Computed values

* Si0.5Ge0.5(100)-(2×1), with one H on each dimer atom, reaction GeH4 → GeH3* + H* (opening one of the surface's Si-Ge bonds), 1.22 nm² cell, gas at 10 Pa: transition-state theory on HSE06-D3(BJ)//r2SCAN+rVV10 (remark: r2SCAN+rVV10 missed its lab check on sticking probabilities; one random arrangement of the alloy; with estimated vibrations) log10 of the first-order rate constant for reaction of the adsorbed species, in s⁻¹, at 250 °C -7.8
* individual Mo ad-atom on Mo(110) whose topmost layer has one in four atoms replaced by In: transition-state theory on PBEsol with r2SCAN+rVV10's prefactor (remark: not checked against measurements; the added element's arrangement is assumed) Γ_hop per path in the easiest direction at 25 °C 1.3e-18 s⁻¹, Γ_hop per path in the easiest direction at 100 °C 2.2e-12 s⁻¹, Γ_hop per path in the easiest direction at 250 °C 2.9e-05 s⁻¹, Γ_hop per path in the easiest direction at 400 °C 0.26 s⁻¹
* Al5La4Br2 [#65], r2SCAN-relaxed structure, c < a < b: r2SCAN + Boltzmann transport with a constant mean free path (remark: this method missed its lab check; so anisotropic that a polycrystal's value can lie far from the mean) Hall carrier density at 295 K from the absolute value of the average Hall coefficient 0.884 ×10²² cm⁻³, Hall mobility μH at 295 K per nanometer of mean free path 1.45 cm² V⁻¹ s⁻¹
* Ge [Fd-3m], in shear on (110) along [1-10], other stresses relaxed: GGA-PBEsol (remark: the same calculation in r2SCAN missed its lab check) ideal shear strength (first maximum of the true stress) 5.43 GPa
* tetragonal polymorph of ZrO2 (P42/nmc) with 12.5% of its cation sites taken by Sc and 12.5% by Nb, cell and ions relaxed to zero stress, single Zr24Sc4Nb4O64 SQS cell: r2SCAN+rVV10 effective coordination number of O 3.1, d_mean(O), bond length 2.121 angstrom
* glassy InGaZnO4, O atom (neighbours Ga at 1.85 Å (which has 4 O), In at 2.05 Å (5 O), Zn at 2.09 Å (5 O); 2.68 Å from the defect) at an O vacancy (charge +2; the missing O was bonded to 1 In, 1 Ga and 1 Zn; nearest metals Ga at 2.3 Å, In at 2.5 Å, Zn at 2.7 Å, Ga at 2.7 Å and Ga at 3.2 Å): r2SCAN with half a core hole (remark: such values missed their lab check; a learned potential made the glass) O K-edge onset energy relative to that of the same atom in the defect-free cell -0.58 eV, defect-induced shift of the same atom's O K-edge absorption centroid -0.03 eV
* Cu [#225], substitutional Si-F pair (both on Cu sites), 108-site supercell, 3.97 Å apart, on lattice sites 3.57 Å apart, sharing no host neighbours: r²SCAN closest F-Cu contact 2.22 angstrom, offset Δr(F) from the lattice site 0.45 angstrom
* amorphous SiO2 with 4.1 OH per nm², reaction O-[C3H9Si]* + HfCp2Me2 → O-Hf(C5H5)2Me* + [C3H9Si]Me (HfCp2Me2 = bis(cyclopentadienyl)dimethylhafnium) at a full inhibitor layer of (dimethylamino)trimethylsilane (bound by SiMe3(NMe2) + H* → SiC3H9* + C2H7N; 2.8 per nm²), 1.45 nm² cell: r2SCAN+rVV10 (remark: not checked against measurements; a higher saddle may lie on the way; from a constrained structure, not a true saddle; one patch of a glass that a learned potential made; the slab has a lower form) ΔE‡ relative to the separated reactants 2.42 eV, Ea from the adsorbed state 3.01 eV
* clean Si(001)-2×1 with a single Sn atom at the nearest non-bonded equivalent surface site, reaction SiH2Cl2(g) → SiHCl2* + H* (dissociative adsorption) at the two atoms of one dimer (bare Si and bare Si), surface cell area 2.36 nm²: r2SCAN+rVV10 (remark: not checked against measurements) reactant adsorption energy (negative if bound) -0.53 eV, ΔE_rxn from the separated reactants to the product -2.34 eV
* In-Zn-O in the amorphous phase (In:Zn at. ratio 1:2), Zn atom (bonded to 4 O at 1.95 to 2.05 Å), pristine structure from quench run 1: HSE06 on r2SCAN geometries (remark: such values missed their lab check; a learned potential made the glass) zinc-67 quadrupolar coupling C_Q 19.6 MHz
* an isolated pair of neutral Fe and Kr atoms, lowest electronic state found, head-on collision, by centre-of-mass energy: scalar-relativistic MP2 (remark: not checked against measurements) minimum interatomic separation R_min in a collision at 30 eV 1.298 angstrom, minimum interatomic separation R_min in a collision at 100 eV 1.021 angstrom, minimum interatomic separation R_min in a collision at 300 eV 0.800 angstrom, minimum interatomic separation R_min in a collision at 1000 eV 0.572 angstrom, minimum interatomic separation R_min in a collision at 3000 eV 0.3965 angstrom
* MoSi2 [#139], free-standing [001] NW (diameter 0.44 nm), 9-atom Mo3Si6 repeat unit: PBEsol on rescaled r2SCAN geometries (remark: partly reconstructed from the ideal cut) maximum magnetic moment per atomic site 0.32 Bohr magnetons, lowest site magnetic moment (largest moment taken as positive) -0.01 Bohr magnetons, sum of local magnetic moments per 9-atom cell 0.60 Bohr magnetons
* H⁺ + C2F2 + 2e⁻ channel in electron ionization of gaseous CHF=CF, parent molecule: 1,2-difluorovinyl radical: CCSD(T)//ωB97X-D3(BJ) (remark: not checked against measurements) thermodynamic threshold energy at 0 K 16.29 eV
* gaseous NEt3, name: triethylamine: binary-encounter-Bethe (BEB) theory on Hartree-Fock orbitals with an ωB97M-V threshold (remark: not checked against measurements) 8 eV total electron ionisation (EI) cross-section 0.00389 Å², 10 eV total electron ionisation (EI) cross-section 0.373 Å², 12 eV total electron ionisation (EI) cross-section 0.723 Å², 15 eV total electron ionisation (EI) cross-section 1.96 Å², 20 eV total electron ionisation (EI) cross-section 5.86 Å², 30 eV total electron ionisation (EI) cross-section 12.0 Å²
* oxygen interstitial (O_i) in amorphous In-Ga oxide with In:Ga = 3:1, site whose q = 0 relaxed structure is a peroxide, cation distances 2.04 Å (Ga) and 2.14 Å (In) for one O, 2.16, 2.32 and 2.40 Å (all In) for the other: r²SCAN (remark: a learned potential made the glass; not checked against measurements, and a related check on crystals missed; one site in one model) charge-state transition level (-2/0) referenced to the VBM 0.94 eV
* amorphous 5:1:3 indium-gallium-zinc oxide, O atom (bonded to 2 In and 1 Zn; to 1 In and 2 Zn without the defect; 2.85 Å from the defect) at interstitial H (charge -1; as a hydroxyl; nearest metals Zn at 2.4 Å, In at 2.6 Å, Zn at 2.6 Å, In at 2.7 Å and Zn at 2.9 Å): r²SCAN (remark: such values missed their lab check; a learned potential made the glass; it may ionize in a larger cell; metals trap two of the electrons, and in HSE06 such forms are almost never as stable as charge +1; includes a lasting rearrangement of the glass) C_Q(¹⁷O) -3.92 MHz, EFG asymmetry parameter η 0.65
* GaAs(110), with one OH on each top Ga and one H on each top As, surface O atom (bonded to Ga, and to Hf of the adsorbate; level with the adsorbate-free surface's top heavy atom) beside the adsorbed product of the step O-H* + HfCl4 → O-HfCl3* + HCl, coverage 0.74 per nm²: HSE06 ΔSCF on r2SCAN+rVV10 geometries (remark: its lab check passed, but had no case like this; the surface is metastable, as it has a lower form; the product may have lower forms) O 1s binding energy (referenced to the vacuum level of the adsorbate-free surface, calibrated to one measured line) 534.79 eV
* CCH2CH2CCCHCHC* dissociation into CCH2CH2C* and CCHCHC* on Ir(111): RPBE//rev-vdW-DF2 activation energy from the adsorbed reactant 1.59 eV
* Si2N2O with an amorphous structure, reaction Si-N + H2 → Si-H + H-N of one molecule with one Si-N bond, at one 1.88 Å bond picked for a low transition state and for a low product, with the attacked Si bonded to 4 N, and the leaving N to 3 Si at angles of 89° and 156° to the bond, at the transition state: r2SCAN+rVV10 (remark: a learned potential made the glass) imaginary frequency (rest of the glass fixed) 484 cm-1, distance between the attacked Si and the leaving N 2.43 angstrom, distance between the attacked Si and the attacking H of the molecule 1.84 angstrom, H(attacking)–H(transferred) distance 0.82 angstrom, N(leaving)–H(transferred) distance 1.71 angstrom
* GaN [#186], shear displacement of 1/3[1-100] across the (0001) slip plane, glide set, free-hole concentration of 2×10²⁰ cm⁻³: HSE06 on r2SCAN geometries (remark: not checked against measurements) unstable stacking-fault energy, relaxed only along the normal 1892 mJ/m², generalised stacking fault energy at complete slip, with relaxation restricted to the normal direction 70.2 mJ/m²
* an adlayer of atomic N on W(110), 1.14 nm² cell: r2SCAN+rVV10//rev-vdW-DF2 (remark: the surface itself rearranges; a forced packing, past saturation) mean reaction energy per adsorbate for forming the adlayer from N2(g), at 16.7 nm⁻² -1.04 eV
* gadolinium-doped wurtzite Al0.75Sc0.25N (4.17% of cation sites), zero pressure, one Al34Sc12Gd2N48 SQS, single-domain state: LDA (remark: not checked against measurements) piezoelectric tensor component e33 2.44 C/m2, piezoelectric tensor component e31 -0.77 C/m2, piezoelectric tensor component e15 -0.33 C/m2, piezoelectric stress constant e31,f of a clamped thin film -2.22 C/m2
* Al2(NiPr2)2H4(s), 2 formula units per primitive cell of the C2/c molecular crystal: r2SCAN+rVV10//rev-vdW-DF2 (remark: the same calculation in rev-vdW-DF2 missed its lab check on differences between like compounds; melting and decomposition are ignored; a very soft mode may overstate the entropy and pressure) log10 of the vapor pressure in Pa at 25 °C -4.5, log10 of the vapor pressure in Pa at 125 °C 0.8, log10 of the vapor pressure in Pa at 175 °C 2.5, log10 of the vapor pressure in Pa at 225 °C 3.8, T_sub(P_vap = 1 Torr) 437 K
* Cu2O(100) with bridging OH at an areal density of 5.6/nm², standing in for copper's native oxide, reaction O-H* + MoOF4 → O-MoF4(OH)*, 1.43 nm² surface unit cell: optB88-vdW//r2SCAN+rVV10 (remark: r2SCAN+rVV10 missed its lab check on barriers) ΔE‡ relative to the separated reactants -0.33 eV
* the gas-phase dissociative ionization e⁻ + CuF(NH2) → Cu(NH2)⁺ + F + 2 e⁻: ωB97M-V//ωB97X-D3(BJ) (remark: not checked against measurements; the double hybrid and the other functionals disagree) thermodynamic threshold energy at 0 K 12.10 eV
* borosilicate glass B-O scission by NH3 (aqueous, cluster model B(OH)2-OSi(OH)3), 3 additional explicit H₂O, etchant at 1 mol L⁻¹, associative reaction path: LC-ωPBE-D3(BJ)/SMD//B3LYP-D4 (remark: this method missed its lab check) ΔG of the product complex vs. separated reactants (25 °C) 13.1 kJ/mol
* CrP2 [C2/m], r2SCAN structure, axes b < c < a: HSE06 + Boltzmann transport with a constant mean free path (remark: the same calculation in r2SCAN missed its lab check; a component's sign depends on the scattering that is assumed; so anisotropic that a polycrystal's value can lie far from the mean) ordinary Hall coefficient R0 in the weak-field limit at 295 K, averaged over directions (negative for electron-like carriers) 1.51 ×10⁻¹⁰ m³/C
* Os [P63/mmc], free-standing 0.46 nm diameter [0001] nanowire, 5 atoms per repeat: RPBE on rescaled r2SCAN geometries (remark: the relaxation wasn't fully converged; functionals differ widely on its moments) maximum magnetic moment per atomic site 0.57 Bohr magnetons, lowest site magnetic moment (largest moment taken as positive) -0.04 Bohr magnetons, sum of local magnetic moments per 5-atom cell 0.63 Bohr magnetons
* interstitial H near the Si4O5N2/Si(001) interface, d = 0.9 Å into Si from interface 1, N-bonded (1) for q = +1, Si-bonded (1) for q = -1: TASK (remark: one site in one model; a lower state of another sort isn't counted; its depth differs with its charge; the same calculation in HSE06 missed its lab check) effective U for charge state 0 -1.07 eV
* gas-phase reaction Ru(dmp)3 → Ru(dmp)2 + dmp, dmp: 3-dimethylaminopropyl: PBE0-D3(BJ) (remark: not checked against measurements) DH_298 (bond dissociation enthalpy) 195.7 kJ/mol, entropy of reaction, ΔS_rxn (T = 298 K, P = 1 bar) 227 J/(mol K)
* amorphous Si3N4 surface with 4.3 NH2 nm⁻² and 4.3 NH nm⁻², reaction Ru(tmm)(CO)3 → Ru(tmm)(CO)2* + CO (Ru(tmm)(CO)3 = tricarbonyl(trimethylenemethane)ruthenium) at a full inhibitor layer of benzotriazole (bound by benzotriazole + NH2* → C6H4N3* + NH3; 3.4 per nm²), less one molecule per cell,, 1.16 nm² periodic slab, gas held at 10 Pa: transition-state theory on r2SCAN+rVV10 (remark: not checked against measurements; an unconfirmed saddle; its edge-sharing tetrahedra may be unusually reactive; one patch of a glass that a learned potential made; the slab has a lower form; with estimated vibrations) kB T² d ln k/dT for the reaction from the adsorbed state at 250 °C 1.90 eV, log10 of the first-order pre-exponential factor for reaction of the adsorbed species in s⁻¹ at 250 °C 13.5, log10 of the first-order rate constant for reaction of the adsorbed species, in s⁻¹, at 250 °C -4.8, log10 of the backward rate constant (s⁻¹) at 250 °C 6.4, log10 of the probability of reaction per gas-surface collision at 250 °C -16.3
* interstitial B at the Σ5(210)[001] STGB in CsCl-type NiAl, with 2.73 solute atoms per square nanometre: r2SCAN + Landauer transport (remark: this method missed its lab check on pure metals' clean boundaries; may not be converged) change in specific resistance relative to the clean grain boundary 0.078 fΩ m², resistance–area product (RA) 0.895 fΩ m², mean probability of electron backscattering at the interface 47.7 %, Landauer conductance per unit cross-sectional area 0.5327 ×10¹⁵ S/m²